Relaxed structures from a DFT study of interstitial H in amorphous Sn-Zn oxide (Sn:Zn = 2:1)

They can include metastable forms and reference structures, such as a clean host or a free molecule. Learned potentials proposed many of the starting structures, and made any amorphous part.

A periodic cell (HO95Sn38Zn19, charge +1), relaxed in r2SCAN:
153
Lattice="12.3994 0 0 0 12.3994 0 0 0 12.3994" pbc="T T T"
O 6.272 1.492 0.022
O 1.086 8.979 0.035
O 1.596 5.808 0.073
O 7.668 8.377 0.18
O 10.973 11.242 0.232
Sn 5.057 12.271 0.163
Zn 9.567 7.607 0.281
O 10.357 3.821 0.587
O 8.526 5.907 0.554
O 3.588 10.773 0.58
Zn 0.422 7.172 0.671
O 3.333 1.073 0.827
H 7.661 3.649 0.756
O 3.511 3.803 1.066
O 0.851 3.342 1.163
O 11.144 8.072 1.153
O 8.376 10.793 1.237
Sn 12.004 9.86 1.325
O 8.752 1.368 1.414
O 1.15 11.29 1.438
O 11.402 1.442 1.649
O 6.004 6.478 1.629
O 3.312 8.248 1.615
O 7.432 3.703 1.706
Sn 9.923 12.146 1.753
Sn 2.058 5.026 1.887
Zn 6.828 1.501 1.978
Sn 5.343 4.432 1.955
O 5.778 12.169 2.041
Zn 7.508 9.181 2.066
Zn 9.678 2.983 2.22
Sn 2.553 10.011 2.25
Sn 8.117 5.647 2.526
O 5.524 9.32 2.503
O 0.764 6.357 2.624
Zn 3.442 1.812 2.764
O 3.843 5.602 2.838
O 10.756 10.611 2.82
Sn 0.45 2.27 2.873
O 5.264 2.573 2.912
O 8.313 7.582 2.922
O 0.827 9.18 2.922
Sn 4.625 7.511 3.025
O 1.692 0.808 3.293
O 9.625 4.609 3.269
O 2.011 3.581 3.43
O 9.374 0.185 3.673
O 6.528 5.098 3.658
Sn 5.612 10.935 3.693
O 3.422 11.099 3.696
O 7.62 10.034 3.96
O 11.526 2.667 4.214
Sn 0.915 7.575 4.218
O 3.016 7.938 4.32
Sn 9.496 10.788 4.514
O 6.367 0.123 4.622
O 7.596 2.716 4.61
O 5.77 7.601 4.71
Sn 7.806 8.02 4.842
O 3.749 1.452 4.861
Zn 10.33 5.409 4.861
Sn 2.358 0.045 5.03
Zn 8.908 1.458 5.046
Sn 5.699 1.968 4.989
O 9.659 8.861 5.089
Zn 2.482 4.19 5.208
O 8.5 6.158 5.293
O 11.483 6.973 5.284
Sn 7.209 4.63 5.531
O 1.439 6.054 5.513
O 5.241 10.464 5.689
O 0.701 8.907 5.783
O 5.521 3.665 5.999
Zn 3.262 6.885 5.953
O 11.01 10.91 5.973
O 8.451 11.793 6.138
O 0.678 0.621 6.167
Sn 11.954 2.454 6.165
O 11.199 4.41 6.335
O 10.3 1.358 6.356
O 3.57 5.145 6.431
Zn 5.268 8.635 6.416
Sn 11.168 8.834 6.433
O 1.406 3.196 6.464
O 7.208 8.817 6.573
O 2.514 11.307 6.615
Sn 6.368 11.716 6.758
O 6.265 1.293 6.895
Sn 0.046 5.833 6.948
Zn 2.212 9.401 6.917
O 8.273 3.92 7.09
O 6.402 5.856 7.232
O 3.64 8.184 7.389
Sn 10.012 12.024 7.407
Sn 4.842 4.586 7.808
O 11.634 7.433 7.939
Zn 7.431 2.372 7.976
O 9.895 9.518 7.962
Sn 1.041 11.993 7.969
O 3.75 2.883 8.17
O 12.109 2.396 8.266
O 4.809 11.836 8.278
O 8.801 7.17 8.414
Sn 7.762 8.991 8.439
O 1.141 10.028 8.423
O 7.41 11.018 8.385
Sn 1.69 3.147 8.497
O 1.02 5.087 8.494
Sn 7.895 5.344 8.556
O 9.051 1.227 8.661
O 11.509 12.064 8.726
O 2.123 1.057 8.832
O 5.786 8.803 8.983
O 6.401 3.906 9.088
Sn 4.229 1.132 9.196
O 9.489 4.313 9.332
O 4.136 5.734 9.278
Sn 10.497 2.531 9.396
Sn 4.04 7.682 9.451
Sn 10.38 8.019 9.516
Zn 7.597 0.061 9.637
O 6.274 1.408 9.65
Zn 4.95 10.544 9.729
O 1.952 7.449 9.87
O 8.672 9.135 10.254
Zn 1.671 5.638 10.443
Sn 1.214 9.28 10.367
O 11.573 9.306 10.401
O 3.406 9.461 10.373
O 1.861 3.699 10.473
O 7.709 5.86 10.54
O 11.461 3.797 10.712
O 0.965 11.294 10.743
Zn 11.302 11.572 10.714
O 4.259 2.55 10.771
O 3.793 12.329 10.887
Sn 6.211 3.04 10.989
O 8.742 11.94 11.047
O 10.691 1.304 11.065
O 10.406 6.678 11.054
O 8.207 3.142 11.389
Sn 9.559 4.822 11.362
O 4.973 7.508 11.368
O 6.061 10.858 11.431
O 1.128 1.448 11.801
Sn 7.951 10.257 11.767
Zn 8.745 1.331 11.852
Sn 2.715 2.729 11.997
Sn 6.583 6.56 12.04
Sn 2.057 12.063 12.181
Sn 11.804 2.562 12.275
O 5.795 4.602 12.251
Zn 3.947 8.877 12.262

A periodic cell (HO95Sn38Zn19, charge +1), relaxed in HSE06:
153
Lattice="12.3994 0 0 0 12.3994 0 0 0 12.3994" pbc="T T T"
O 6.246 1.487 0.016
O 1.087 8.992 0.041
O 1.597 5.81 0.087
O 7.666 8.375 0.166
O 10.982 11.246 0.248
Sn 5.046 12.267 0.158
Zn 9.574 7.595 0.277
O 10.343 3.815 0.559
O 8.517 5.904 0.569
O 3.577 10.784 0.583
Zn 0.446 7.191 0.702
O 3.332 1.073 0.822
H 7.636 3.662 0.757
O 3.496 3.79 1.064
O 11.15 8.091 1.143
O 0.82 3.358 1.173
O 8.39 10.774 1.22
Sn 12.009 9.866 1.335
O 8.75 1.346 1.417
O 1.155 11.286 1.451
O 11.396 1.452 1.647
O 6.011 6.472 1.635
O 3.331 8.275 1.629
O 7.421 3.707 1.706
Sn 9.917 12.131 1.754
Sn 2.055 5.02 1.882
Zn 6.811 1.492 1.96
Sn 5.34 4.435 1.956
O 5.772 12.153 2.027
Zn 7.508 9.177 2.064
Zn 9.654 2.998 2.189
Sn 2.554 10.018 2.252
Sn 8.097 5.649 2.535
O 5.531 9.317 2.533
O 0.794 6.358 2.646
Zn 3.436 1.843 2.759
O 3.846 5.612 2.797
O 10.755 10.61 2.822
Sn 0.446 2.275 2.859
O 5.264 2.587 2.913
O 8.296 7.576 2.93
O 0.841 9.173 2.924
Sn 4.619 7.512 3.036
O 1.69 0.827 3.295
O 9.611 4.619 3.254
O 2.012 3.584 3.417
O 9.378 0.162 3.671
O 6.522 5.087 3.664
Sn 5.618 10.941 3.69
O 3.424 11.097 3.694
O 7.627 10.035 3.969
O 11.568 2.692 4.217
Sn 0.922 7.577 4.232
O 3.013 7.919 4.326
Sn 9.495 10.776 4.518
O 6.369 0.132 4.602
O 7.589 2.726 4.625
O 5.769 7.604 4.706
Zn 10.328 5.418 4.849
Sn 7.799 8.018 4.84
O 3.761 1.446 4.853
Sn 2.363 0.06 5.012
Zn 8.89 1.444 5.021
Sn 5.705 1.968 4.986
O 9.651 8.854 5.084
Zn 2.466 4.196 5.207
O 8.482 6.153 5.281
O 11.491 6.976 5.267
Sn 7.201 4.631 5.545
O 1.436 6.069 5.547
O 5.274 10.478 5.686
O 0.68 8.898 5.799
O 5.544 3.636 6.03
Zn 3.256 6.886 5.984
O 10.986 10.892 5.982
O 0.686 0.636 6.158
Sn 11.971 2.474 6.158
O 8.467 11.803 6.151
O 10.315 1.392 6.314
O 11.213 4.417 6.327
O 3.616 5.136 6.38
Zn 5.275 8.649 6.417
Sn 11.149 8.804 6.426
O 1.412 3.198 6.479
O 7.217 8.788 6.578
O 2.498 11.317 6.58
Sn 6.382 11.719 6.759
O 6.288 1.279 6.877
Zn 2.201 9.411 6.921
Sn 0.045 5.826 6.958
O 8.263 3.933 7.105
O 6.399 5.834 7.241
O 3.643 8.198 7.391
Sn 10.051 12.097 7.363
Sn 4.832 4.584 7.802
O 11.617 7.399 7.926
Sn 1.058 12.008 7.944
Zn 7.414 2.382 7.979
O 9.895 9.433 7.959
O 3.744 2.89 8.19
O 12.101 2.406 8.259
O 4.811 11.86 8.282
Sn 7.768 8.98 8.438
O 7.386 10.997 8.374
Sn 1.687 3.144 8.505
O 1.024 5.074 8.491
O 8.768 7.146 8.459
O 1.203 10.076 8.456
O 9.086 1.227 8.64
Sn 7.875 5.33 8.575
O 11.528 12.051 8.689
O 2.124 1.06 8.822
O 5.791 8.793 8.981
O 6.378 3.913 9.103
Sn 4.23 1.137 9.207
O 4.121 5.756 9.239
Sn 10.507 2.536 9.404
O 9.461 4.281 9.354
Sn 4.047 7.691 9.453
Sn 10.376 8.007 9.506
Zn 7.614 0.059 9.603
O 6.282 1.417 9.644
Zn 4.958 10.543 9.717
O 1.966 7.464 9.883
O 8.675 9.156 10.246
Zn 1.68 5.641 10.449
Sn 1.226 9.287 10.377
O 11.596 9.277 10.369
O 3.421 9.456 10.38
O 1.874 3.69 10.473
O 7.694 5.826 10.563
O 11.46 3.787 10.713
Zn 11.325 11.576 10.718
O 4.264 2.546 10.773
O 0.963 11.287 10.787
O 3.784 12.344 10.895
Sn 6.207 3.038 10.995
O 10.374 6.666 11.037
O 10.698 1.308 11.058
O 8.71 11.945 11.052
O 8.186 3.138 11.407
Sn 9.532 4.818 11.362
O 4.986 7.495 11.365
O 6.051 10.854 11.443
O 1.133 1.458 11.831
Sn 7.936 10.256 11.759
Zn 8.746 1.331 11.856
Sn 2.725 2.721 11.991
Sn 6.584 6.553 12.055
Sn 2.057 12.07 12.201
Sn 11.8 2.566 12.276
O 5.787 4.594 12.265
Zn 3.958 8.873 12.263

A periodic cell (HO95Sn38Zn19, charge +1), relaxed in r2SCAN:
153
Lattice="12.3994 0 0 0 12.3994 0 0 0 12.3994" pbc="T T T"
O 6.281 1.469 0.017
O 1.171 9.001 0.003
O 1.651 5.804 0.083
Zn 9.622 7.733 0.142
O 7.665 8.278 0.167
O 10.951 11.212 0.235
Sn 5.044 12.241 0.153
O 10.342 3.714 0.581
O 3.563 10.753 0.574
Zn 0.511 7.213 0.666
O 3.343 1.028 0.821
O 9.178 5.928 0.856
O 11.2 8.1 1.09
O 0.793 3.336 1.188
O 3.486 3.68 1.165
O 8.383 10.738 1.243
H 9.978 5.59 1.31
Sn 12.012 9.883 1.349
O 8.7 1.336 1.404
O 1.146 11.298 1.45
O 11.467 1.302 1.613
O 6.107 6.459 1.609
O 7.382 3.926 1.668
O 3.276 8.246 1.663
Sn 9.939 12.155 1.765
Sn 5.381 4.374 1.948
Sn 2.042 4.996 1.9
Zn 6.788 1.457 1.971
O 5.783 12.115 2.014
Zn 9.234 3.13 2.056
Zn 7.492 9.154 2.071
Sn 2.557 10.033 2.282
O 5.509 9.3 2.514
Sn 7.961 5.675 2.62
O 0.764 6.365 2.612
Zn 3.432 1.826 2.749
O 3.87 5.611 2.739
O 10.746 10.618 2.843
Sn 0.377 2.264 2.884
O 5.297 2.516 2.921
O 0.828 9.184 2.928
O 8.266 7.597 2.973
Sn 4.601 7.508 3.06
O 1.689 0.852 3.312
O 9.563 4.653 3.262
O 1.923 3.616 3.47
O 9.359 0.203 3.678
Sn 5.615 10.929 3.695
O 3.425 11.13 3.709
O 6.38 5.161 3.788
O 7.602 10.045 3.973
O 11.447 2.591 4.246
Sn 0.896 7.566 4.22
O 2.996 7.926 4.339
Sn 9.465 10.813 4.537
O 6.383 0.119 4.596
O 7.618 2.783 4.621
O 5.746 7.645 4.735
Zn 9.134 1.708 4.845
Zn 10.3 5.432 4.844
O 3.76 1.494 4.874
Sn 7.788 8.047 4.883
Sn 2.366 0.095 5.045
Sn 5.741 1.955 5.001
O 9.644 8.877 5.091
Zn 2.48 4.18 5.227
O 8.476 6.177 5.335
O 11.471 6.976 5.265
O 1.432 6.061 5.543
Sn 7.174 4.659 5.599
O 5.22 10.478 5.691
O 0.678 8.918 5.765
Zn 3.236 6.887 5.982
O 10.994 10.925 5.993
O 5.558 3.597 6.105
O 0.665 0.643 6.177
Sn 11.958 2.468 6.19
O 8.434 11.685 6.194
O 11.188 4.413 6.31
O 10.27 1.411 6.351
O 3.641 5.145 6.36
Zn 5.234 8.655 6.414
Sn 11.155 8.84 6.426
O 1.401 3.211 6.497
O 7.172 8.83 6.61
O 2.499 11.335 6.617
Sn 6.378 11.684 6.77
O 6.271 1.249 6.895
Zn 2.182 9.433 6.883
Sn 0.031 5.816 6.958
O 8.244 3.91 7.149
O 6.387 5.858 7.29
O 3.605 8.215 7.381
Sn 9.997 12.094 7.382
Sn 4.817 4.587 7.831
O 11.626 7.417 7.92
Zn 7.396 2.353 7.979
O 9.87 9.429 7.969
Sn 1.017 12.006 7.974
O 3.728 2.893 8.198
O 12.075 2.403 8.287
O 4.792 11.834 8.284
O 1.091 10.033 8.39
O 7.347 10.986 8.444
Sn 1.665 3.135 8.534
O 1.006 5.076 8.511
O 8.723 7.138 8.501
Sn 7.738 8.977 8.474
Sn 7.879 5.313 8.628
O 9.039 1.21 8.657
O 11.483 12.059 8.711
O 2.11 1.059 8.842
O 5.765 8.759 9.038
Sn 4.234 1.134 9.2
O 6.368 3.979 9.174
O 9.575 4.403 9.301
O 4.052 5.754 9.257
Sn 10.448 2.527 9.418
Sn 3.971 7.706 9.417
Sn 10.383 8 9.486
O 6.289 1.442 9.623
Zn 7.577 0.054 9.653
Zn 4.941 10.539 9.733
O 1.902 7.457 9.856
O 8.676 9.12 10.281
Sn 1.172 9.298 10.329
O 3.351 9.486 10.325
Zn 1.702 5.637 10.442
O 11.545 9.303 10.405
O 1.876 3.699 10.499
O 11.463 3.748 10.741
O 0.935 11.309 10.726
Zn 11.258 11.57 10.711
O 4.291 2.524 10.788
O 7.778 5.806 10.769
O 3.791 12.308 10.876
Sn 6.259 3.039 11.041
O 10.445 6.665 11.012
O 8.732 11.911 11.049
O 10.701 1.252 11.05
O 8.302 3.05 11.165
Sn 9.623 4.784 11.353
O 4.804 7.505 11.374
O 6.059 10.844 11.425
Zn 8.733 1.297 11.849
O 1.155 1.442 11.798
Sn 7.935 10.232 11.778
Sn 2.746 2.706 11.999
Sn 6.396 6.568 11.994
O 5.642 4.619 12.192
Zn 3.683 8.838 12.24
Sn 2.049 12.042 12.171
Sn 11.805 2.473 12.293

A periodic cell (HO95Sn38Zn19, charge +1), relaxed in HSE06:
153
Lattice="12.3994 0 0 0 12.3994 0 0 0 12.3994" pbc="T T T"
O 6.258 1.47 0.011
O 1.16 9.013 0.015
O 1.637 5.804 0.092
O 7.666 8.277 0.148
Sn 5.035 12.245 0.148
Zn 9.629 7.711 0.15
O 10.96 11.218 0.251
O 10.319 3.711 0.56
O 3.554 10.77 0.579
Zn 0.525 7.229 0.697
O 3.343 1.038 0.815
O 9.157 5.912 0.856
O 3.474 3.693 1.133
O 11.203 8.116 1.092
O 0.752 3.361 1.21
O 8.4 10.717 1.226
H 9.941 5.548 1.307
O 8.699 1.316 1.413
Sn 12.015 9.887 1.357
O 1.15 11.294 1.462
O 11.459 1.311 1.617
O 6.121 6.45 1.605
O 7.367 3.923 1.69
O 3.299 8.275 1.671
Sn 9.936 12.145 1.768
Sn 5.38 4.383 1.941
Sn 2.045 4.992 1.888
Zn 6.768 1.457 1.962
Zn 9.222 3.132 2.045
O 5.779 12.103 1.998
Zn 7.494 9.146 2.066
Sn 2.553 10.039 2.279
O 5.518 9.296 2.542
Sn 7.949 5.669 2.632
O 0.799 6.361 2.635
O 3.879 5.626 2.694
Zn 3.412 1.88 2.752
O 10.746 10.616 2.843
Sn 0.385 2.261 2.872
O 5.281 2.539 2.921
O 0.84 9.176 2.93
O 8.246 7.586 2.98
Sn 4.591 7.513 3.074
O 9.555 4.663 3.25
O 1.69 0.857 3.309
O 1.97 3.599 3.443
O 9.37 0.18 3.681
Sn 5.625 10.937 3.688
O 3.427 11.118 3.707
O 6.374 5.159 3.796
O 7.608 10.047 3.979
O 11.518 2.642 4.247
Sn 0.901 7.564 4.234
O 2.991 7.902 4.346
Sn 9.468 10.796 4.535
O 6.377 0.138 4.568
O 7.592 2.783 4.632
O 5.739 7.648 4.735
Zn 10.295 5.43 4.84
O 3.76 1.488 4.879
Zn 9.036 1.628 4.889
Sn 7.776 8.041 4.879
Sn 2.371 0.097 5.025
Sn 5.727 1.96 4.998
O 9.631 8.867 5.087
Zn 2.468 4.179 5.226
O 11.476 6.977 5.247
O 8.456 6.171 5.325
Sn 7.158 4.66 5.607
O 1.424 6.067 5.571
O 5.256 10.496 5.687
O 0.661 8.901 5.785
Zn 3.228 6.88 6.012
O 10.975 10.898 5.994
O 5.567 3.578 6.13
O 0.676 0.656 6.167
Sn 11.966 2.481 6.182
O 8.452 11.715 6.191
O 10.289 1.417 6.316
O 11.194 4.418 6.314
O 3.665 5.135 6.334
Zn 5.241 8.673 6.418
Sn 11.134 8.806 6.414
O 1.399 3.216 6.509
O 7.182 8.807 6.612
O 2.483 11.338 6.582
Sn 6.395 11.692 6.769
O 6.3 1.241 6.87
Zn 2.169 9.436 6.894
Sn 0.029 5.806 6.967
O 8.232 3.922 7.152
O 6.384 5.839 7.293
O 3.608 8.223 7.383
Sn 10.033 12.126 7.351
Sn 4.809 4.588 7.828
O 11.602 7.387 7.906
Sn 1.035 12.021 7.947
Zn 7.383 2.366 7.982
O 9.867 9.373 7.957
O 3.724 2.9 8.214
O 12.07 2.411 8.28
O 4.801 11.861 8.286
O 1.158 10.081 8.431
O 7.343 10.976 8.423
Sn 1.664 3.135 8.535
O 1.004 5.067 8.511
O 8.696 7.125 8.539
Sn 7.739 8.971 8.472
O 9.073 1.211 8.639
Sn 7.867 5.304 8.633
O 11.505 12.049 8.678
O 2.111 1.063 8.831
O 5.765 8.764 9.024
Sn 4.236 1.142 9.208
O 6.355 3.987 9.181
O 4.05 5.776 9.226
O 9.547 4.369 9.313
Sn 10.461 2.525 9.423
Sn 3.978 7.716 9.42
Sn 10.378 7.991 9.48
Zn 7.597 0.058 9.621
O 6.294 1.45 9.615
Zn 4.945 10.544 9.723
O 1.918 7.473 9.87
O 8.677 9.146 10.269
Sn 1.188 9.307 10.348
O 3.368 9.482 10.34
Zn 1.701 5.641 10.448
O 11.569 9.276 10.37
O 1.887 3.689 10.492
O 11.452 3.741 10.746
Zn 11.288 11.586 10.721
O 4.299 2.525 10.781
O 7.766 5.784 10.777
O 0.936 11.304 10.778
O 3.783 12.329 10.884
O 10.711 1.258 11.048
Sn 6.258 3.039 11.04
O 10.416 6.654 10.997
O 8.699 11.92 11.057
O 8.284 3.047 11.18
Sn 9.603 4.777 11.345
O 4.835 7.499 11.364
O 6.049 10.841 11.438
O 1.156 1.459 11.836
Sn 7.923 10.233 11.771
Zn 8.73 1.299 11.859
Sn 2.76 2.699 11.982
Sn 6.407 6.558 12.003
O 5.653 4.611 12.2
Zn 3.735 8.85 12.246
Sn 2.049 12.056 12.196
Sn 11.796 2.483 12.302

A periodic cell (HO95Sn38Zn19, charge -1), relaxed in r2SCAN:
153
Lattice="12.3994 0 0 0 12.3994 0 0 0 12.3994" pbc="T T T"
O 6.291 1.505 0.015
O 1.057 8.934 0.084
O 1.469 5.698 0.153
O 7.665 8.363 0.162
O 10.852 11.064 0.189
Sn 5.084 12.277 0.209
Zn 9.57 7.6 0.302
O 8.527 5.916 0.508
O 10.287 3.734 0.556
O 3.594 10.779 0.611
Zn 0.398 7.132 0.768
O 3.358 1.074 0.886
O 3.482 3.798 1.06
O 11.124 8.038 1.225
O 8.322 10.773 1.239
Sn 11.975 9.839 1.35
O 11.53 1.07 1.443
O 8.752 1.343 1.355
O 0.629 3.297 1.439
O 1.14 11.258 1.447
O 6.026 6.462 1.607
O 3.313 8.239 1.606
Sn 9.881 12.111 1.729
O 7.347 3.754 1.78
Zn 6.854 1.651 1.945
Sn 5.361 4.382 1.966
Sn 1.992 4.92 1.971
Zn 7.47 9.177 2.063
O 5.828 12.192 2.066
Zn 9.444 3.163 2.194
Sn 2.542 9.985 2.256
Sn 7.966 5.668 2.466
O 5.49 9.321 2.493
O 0.772 6.334 2.695
O 3.85 5.607 2.772
O 10.749 10.62 2.839
Zn 3.281 1.953 2.854
O 8.226 7.597 2.935
O 0.82 9.164 2.948
Sn 0.066 2.075 2.966
O 5.2 2.547 2.962
Sn 4.617 7.487 3.026
O 9.598 4.901 3.184
O 1.559 0.799 3.355
O 2.168 3.565 3.491
O 9.187 0.097 3.622
O 10.659 2.527 3.61
Sn 5.599 10.938 3.695
O 3.404 11.098 3.692
O 6.44 5.213 3.762
O 7.564 10.014 3.991
Sn 0.923 7.576 4.261
O 3.01 7.934 4.327
Sn 9.428 10.78 4.537
H 0.383 2.721 4.637
O 7.595 2.734 4.627
O 6.352 0.092 4.674
Zn 9.2 1.725 4.681
O 5.719 7.651 4.735
Zn 10.301 5.524 4.805
O 3.727 1.437 4.916
Sn 7.769 8.003 4.859
Sn 2.339 0.033 5.036
Sn 5.708 1.948 4.989
O 9.631 8.854 5.089
Zn 2.569 4.149 5.253
O 11.498 7.003 5.293
O 8.501 6.199 5.429
Sn 7.218 4.632 5.532
O 1.462 6.077 5.581
O 5.207 10.461 5.704
O 0.698 8.931 5.814
O 11.011 10.913 5.936
O 5.55 3.625 6.043
Zn 3.297 6.891 5.96
O 10.393 1.402 6.204
Sn 12.06 2.486 6.245
O 11.262 4.407 6.201
O 8.466 11.689 6.234
O 0.723 0.643 6.271
O 3.631 5.162 6.446
Sn 11.152 8.829 6.428
Zn 5.25 8.656 6.454
O 1.484 3.29 6.62
O 7.19 8.825 6.59
O 2.502 11.282 6.613
Sn 6.375 11.694 6.759
O 6.225 1.265 6.927
Sn 0.063 5.805 6.982
Zn 2.21 9.386 6.951
O 8.316 3.897 7.076
O 6.429 5.838 7.246
Sn 10.098 12.142 7.316
O 3.633 8.172 7.429
Sn 4.882 4.569 7.83
Zn 7.439 2.356 7.922
O 11.65 7.411 7.936
O 9.915 9.457 7.969
Sn 1.102 11.988 8.034
O 3.78 2.88 8.204
O 12.104 2.421 8.315
O 4.765 11.809 8.292
O 8.806 7.16 8.435
Sn 7.781 8.976 8.444
O 7.301 10.969 8.446
Sn 7.952 5.318 8.53
O 1.236 10.035 8.505
O 9.118 1.235 8.58
Sn 1.726 3.168 8.602
O 0.95 5.092 8.6
O 11.543 12.025 8.696
O 2.152 1.068 8.903
O 5.8 8.751 9.012
O 6.454 3.873 9.068
Sn 4.29 1.125 9.205
O 9.658 4.441 9.268
O 4.187 5.724 9.293
Sn 10.479 2.569 9.452
Sn 4.048 7.66 9.493
Sn 10.405 8.002 9.514
Zn 7.686 0.065 9.575
O 6.329 1.375 9.649
Zn 5.01 10.521 9.729
O 1.973 7.431 9.959
O 8.698 9.128 10.254
Sn 1.247 9.277 10.436
O 11.613 9.29 10.38
O 3.439 9.457 10.412
O 1.945 3.731 10.53
Zn 1.56 5.644 10.545
O 7.734 5.789 10.518
O 4.358 2.561 10.743
Zn 11.292 11.542 10.719
O 11.512 3.776 10.771
O 0.969 11.302 10.813
O 3.807 12.373 10.941
O 10.758 1.259 11.034
Sn 6.326 3.032 10.993
O 8.759 11.921 11.021
O 8.369 3.022 11.055
O 10.432 6.681 11.07
Sn 9.57 4.817 11.365
O 4.991 7.493 11.396
O 6.052 10.826 11.474
Zn 8.804 1.31 11.846
O 1.198 1.516 11.84
Sn 7.964 10.245 11.76
Sn 2.849 2.691 11.975
Sn 6.604 6.513 12.011
O 5.784 4.589 12.189
Sn 2.069 12.097 12.237
Sn 11.811 2.513 12.333
Zn 4.046 8.914 12.295

A periodic cell (HO95Sn38Zn19, charge -1), relaxed in HSE06:
153
Lattice="12.3994 0 0 0 12.3994 0 0 0 12.3994" pbc="T T T"
O 6.259 1.503 0.015
O 7.664 8.361 0.147
O 1.061 8.945 0.083
O 1.48 5.699 0.167
O 10.866 11.067 0.199
Sn 5.071 12.274 0.208
Zn 9.577 7.583 0.295
O 10.279 3.725 0.529
O 8.516 5.911 0.518
O 3.584 10.786 0.614
Zn 0.429 7.149 0.795
O 3.352 1.068 0.881
O 3.47 3.777 1.065
O 11.134 8.052 1.207
O 8.338 10.754 1.224
O 11.519 1.073 1.437
O 8.751 1.322 1.358
O 0.607 3.3 1.443
Sn 11.981 9.841 1.355
O 1.145 11.254 1.458
O 6.031 6.46 1.616
O 3.328 8.262 1.625
Sn 9.88 12.096 1.727
O 7.334 3.764 1.791
Zn 6.846 1.649 1.927
Sn 5.361 4.386 1.966
Sn 1.995 4.916 1.966
Zn 7.469 9.171 2.06
O 5.816 12.178 2.056
Zn 9.447 3.178 2.179
Sn 2.544 9.993 2.259
Sn 7.952 5.669 2.476
O 5.494 9.318 2.522
O 3.858 5.616 2.733
O 0.804 6.336 2.713
O 10.749 10.613 2.833
Zn 3.283 1.976 2.853
O 8.211 7.592 2.943
O 0.834 9.155 2.947
Sn 0.055 2.073 2.951
O 5.205 2.562 2.967
Sn 4.612 7.487 3.04
O 9.588 4.912 3.173
O 1.548 0.82 3.365
O 2.164 3.582 3.485
O 9.215 0.083 3.623
O 10.664 2.534 3.591
Sn 5.607 10.944 3.692
O 3.403 11.097 3.693
O 6.439 5.206 3.771
O 7.572 10.019 3.996
Sn 0.93 7.577 4.274
O 3.008 7.912 4.337
Sn 9.431 10.773 4.539
H 0.38 2.744 4.624
O 7.599 2.744 4.643
O 6.352 0.1 4.658
Zn 9.208 1.727 4.661
O 5.721 7.654 4.732
Zn 10.298 5.539 4.796
O 3.743 1.431 4.904
Sn 7.763 8.004 4.857
Sn 2.349 0.049 5.022
Sn 5.722 1.951 4.985
O 9.624 8.853 5.087
Zn 2.555 4.156 5.255
O 11.505 7.012 5.27
O 8.485 6.198 5.417
Sn 7.21 4.636 5.545
O 1.456 6.094 5.617
O 5.239 10.477 5.702
O 0.683 8.919 5.831
O 10.995 10.897 5.943
Zn 3.286 6.891 5.998
O 5.573 3.601 6.069
O 10.415 1.423 6.186
Sn 12.077 2.498 6.234
O 11.28 4.412 6.197
O 8.484 11.696 6.235
O 0.732 0.656 6.255
O 3.674 5.154 6.4
Sn 11.138 8.806 6.418
Zn 5.258 8.671 6.451
O 1.492 3.286 6.628
O 7.2 8.802 6.596
O 2.485 11.294 6.584
Sn 6.397 11.702 6.75
O 6.255 1.255 6.909
Sn 0.061 5.797 6.993
Zn 2.199 9.399 6.958
O 8.306 3.916 7.091
O 6.425 5.82 7.256
Sn 10.12 12.179 7.286
O 3.637 8.189 7.432
Sn 4.874 4.567 7.824
Zn 7.428 2.369 7.929
O 11.62 7.377 7.919
O 9.912 9.396 7.961
Sn 1.11 12.005 8.005
O 3.776 2.885 8.224
O 12.104 2.429 8.303
O 4.774 11.834 8.298
Sn 7.782 8.972 8.444
O 7.3 10.962 8.426
O 8.771 7.145 8.477
O 1.283 10.082 8.531
O 9.143 1.238 8.572
Sn 1.726 3.163 8.605
O 0.958 5.08 8.594
Sn 7.93 5.308 8.551
O 11.555 12.021 8.66
O 2.15 1.069 8.89
O 5.803 8.753 9.011
O 6.431 3.88 9.082
Sn 4.288 1.13 9.218
O 9.623 4.401 9.294
O 4.167 5.746 9.253
Sn 10.497 2.564 9.45
Sn 4.056 7.671 9.494
Sn 10.396 7.988 9.505
Zn 7.687 0.066 9.555
O 6.326 1.386 9.647
Zn 5.006 10.525 9.723
O 1.987 7.443 9.966
O 8.699 9.151 10.245
O 11.632 9.254 10.347
Sn 1.254 9.281 10.44
O 3.447 9.45 10.419
O 1.954 3.717 10.528
Zn 1.587 5.643 10.548
O 7.714 5.762 10.538
Zn 11.314 11.554 10.726
O 4.352 2.554 10.751
O 11.511 3.755 10.769
O 0.966 11.29 10.852
O 3.796 12.383 10.949
O 10.758 1.259 11.026
Sn 6.31 3.033 11.001
O 10.396 6.663 11.05
O 8.725 11.924 11.028
O 8.333 3.025 11.09
Sn 9.537 4.805 11.365
O 5.004 7.482 11.39
O 6.044 10.831 11.482
Zn 8.802 1.311 11.847
Sn 7.948 10.244 11.754
O 1.199 1.516 11.862
Sn 2.847 2.68 11.976
Sn 6.603 6.506 12.028
O 5.772 4.585 12.205
Sn 11.806 2.511 12.329
Zn 4.042 8.903 12.296
Sn 2.067 12.096 12.253
